Simulation summary

According to DFT-PBEsol, monoclinic Ge1 N8 Si5 [Pm] (+3% biaxial strain in the (001) plane) has a hole mass (harmonic mean over directions) of 1.039 m_e, an energy relative to the unstrained cell of 25.12 meV/atom and a mean in-plane stress, positive in tension of 12.17 GPa.

At the DFT-PBEsol level, hexagonal silver gold scandium oxide AgAuSc2O4 [P-6m2] shows a volume of 14 Å³/atom.

According to DFT-PBEsol, a 2D sheet of ZrNBr (zirconium nitride bromide) (on the lattice of ZrNCl) has an electron affinity of 4.6 eV.

According to DFT (r2SCAN), a 2D sheet of titanium zirconium sulfide TiZr2S6 has an ionization potential of 6.5 eV.

At the DFT-PBEsol level, cubic barium strontium zirconium oxide BaSrZr2O6 [Fm-3m] shows an energy relative to the Amm2 order of 3.848 meV/atom.

According to SCAN, orthorhombic Ge1 Se2 Sn1 [Pmn2_1] (+0.8% biaxial strain in the (010) plane) has an electron effective mass of 0.29 m_e.

At the MACE-MPA-0 (machine-learned potential) level, monoclinic Ge2 Ir1 Pt3 Si2 [Pm] shows a volume of 16 Å³/atom.

At the DFT (LDA) level, Zr2CS2 [I4/mmm] shows a volume of 20 Å³/atom.

At the vdW-DF-cx level, K4NaCl5 [C2/m] (+2% biaxial strain in the (001) plane) shows a hole mass (harmonic mean over directions) of 1.868 m_e.

According to MACE-MPA-0 (machine-learned potential), orthorhombic Co-Ni-Al compound CoNiAl2 [Cmcm] (-1% biaxial strain in the (001) plane) has an energy relative to the unstrained cell of 2.717 meV/atom and a mean in-plane stress, positive in tension of -3.780 GPa.

At the PBE+D3(BJ) level, trigonal Hf1 S1 Se1 [P3m1] (-3% biaxial strain in the (0001) plane) shows an energy relative to the unstrained cell of 22.63 meV/atom and a mean in-plane stress, positive in tension of -5.225 GPa.

At the DFT (LDA) level, a 2D sheet of Pt1 S3 Se1 Sn1 (remark: doubtful) shows an ionization potential of 6.3 eV.